- Cu₈NiPd₃Si₄ in Immm: r2SCAN (remark: doubtful: the cell and its end members may not have kept one structure) energy of mixing ΔE_mix (reference states: NiCu₂Si and PdCu₂Si, both in space group I4/mmm) 3.286 meV/atom